At the r²SCAN+rVV10 level, a hexagonal Ta3AlC2(0001)/orthorhombic SrBi2Ta2O9(110) stack (remark: this method failed a lab check: work of separation) shows a work of separation of 1.98 J/m².